Calculated properties

GdPt2Zn3 [P6/mmm], (11-20) surface by r2SCAN => electron work function 4.02 eV
CaCuIn$_{2}$ [#63], (0 4 1) facet by r2SCAN => electron work function 3.60 eV
ScZr$_{2}$Sn [#63], (0 1 0) facet by r2SCAN => electron work function 3.52 eV
Ba$_{3}$Ru$_{2}$O$_{9}$ [#167], (01$\bar{1}$2) facet by r2SCAN => electron work function 4.76 eV
La$_{3}$Rh$_{4}$P$_{4}$ [#71], (1 0 7) facet by r2SCAN => electron work function 3.45 eV
Fe$_{2}$Co$_{13}$ [#12], (1 1 $\bar{1}$) facet by r2SCAN => electron work function 4.35 eV
PrPt$_{5}$ [#191], (11$\bar{2}$2) facet by r2SCAN => electron work function 4.62 eV
HfWTc$_{2}$ [#225], (3 3 1) facet by r2SCAN => electron work function 4.09 eV
CeRu2CP (112) surface [Cmcm] by r2SCAN+rVV10 => electron work function 3.77 eV
La$_{2}$Pt$_{3}$Si [#25], (1 1 0) facet by r2SCAN => electron work function 3.12 eV
Sc$_{3}$Cu$_{4}$Ge$_{4}$ [#71], (1 2 1) facet by r2SCAN => electron work function 4.33 eV
Ti$_{3}$VMo [#12], (1 1 $\bar{2}$) facet by r2SCAN => electron work function 3.96 eV
Sc$_{2}$AgSe [#63], (0 1 0) facet by r2SCAN => electron work function 3.36 eV
MnGe$_{2}$S$_{4}$ [#166], (0001) facet by r2SCAN+rVV10 => electron work function 5.39 eV
HfTi2Ge [Cmcm], (131) surface by PBEsol => electron work function 4.34 eV
Fe$_{8}$Co [#139], (3 3 2) facet by r2SCAN => electron work function 4.12 eV